Simulation summary

| Compound | Symmetry | Case | Method | Remark | Atomic volume [Å^3/atom] |
|---|---|---|---|---|---|
| Ba3SiS | P3m1 | at 2 GPa | PBE | - | 35.9 |
| TiMoSi₂ | P2₁/m | - | MACE-MPA-0 (machine-learned potential) | doubtful: it relaxed to a cell whose proportions differ from the given one's by over 8% | 14.4 |
| Pt2Al9 | P21/c | +0.75% biaxial strain in the (001) plane | PBEsol | - | 16.4 |
| Hf₂ZrTi₂N₅ | Cm | - | PET-OMat-S (machine-learned potential) | - | 11.0 |